At the DFT (PBEsol) level, Mg1 Nb1 O6 Ta1(100) surface (P4$_{2}$nm) (d$_{slab}$ = 7.2 Å) shows a CBM depth below vacuum of 5.43 eV.